tetragonal Zr₂NiPdSn₂ (space group P-4m2, No. 115) by r2SCAN => net spin moment 0.00 μB/atom
monoclinic OsSbS (space group P2₁, No. 4) by r²SCAN+rVV10 => net spin moment 0.00 μB/atom
triclinic Ag₁₆Hg₇PdGe₈S₃₂ (space group P1, No. 1) by r²SCANh => net spin moment 0.00 μB/atom
tetragonal CaAlAs (space group P4/nmm, No. 129) by r²SCAN+rVV10 => net spin moment 0.00 μB/atom
hexagonal HfTiNbSnB₅ (space group P-6m2, No. 187) by r2SCAN => net spin moment 0.00 μB/atom
orthorhombic Ba₃SnGe₃Se (space group Fmm2, No. 42) by r2SCAN => net spin moment 0.00 μB/atom
tetragonal Ag₂MnGaSe₄ (space group I-4, No. 82) by r²SCAN+rVV10 => net spin moment 0.50 μB/atom
cubic Bi₁₃O₂₀ (space group P23, No. 195) by r2SCAN => net spin moment 0.00 μB/atom
CoGaAl2O6 (space group P2/c) by r2SCAN => net spin moment 0.00 μB/atom
hexagonal MoO₃ (space group P6₃, No. 173) by r2SCAN => net spin moment 0.00 μB/atom
hexagonal Ir₂Sn₃ (space group P6₃/mmc, No. 194) by r2SCAN => net spin moment 0.00 μB/atom
monoclinic Nb₆I₁₃F (space group Cc, No. 9) by r²SCAN+rVV10 => net spin moment 0.00 μB/atom
rhombohedral SrSnF₆ (space group R-3, No. 148) by rev-vdW-DF2 => net spin moment 0.00 μB/atom
rhombohedral NaSr₂Zr₂Zn₈ (space group R3m, No. 160) by r²SCAN+rVV10 => net spin moment 0.00 μB/atom
monoclinic RbMgSiTe₃ (space group C2/m, No. 12) by r²SCAN+rVV10 => net spin moment 0.00 μB/atom
orthorhombic Ni₃Pt₁₃Cu₂ (space group Cmmm, No. 65) by r2SCAN (remark: the magnetic order is undecided) => net spin moment 0.30 μB/atom